DFT-PBEsol run on ordered Hf₀.₅Zr₀.₅N (P6̄m2) finished: N(E) within ~0.2 eV of EF = 0.258 states/eV per atom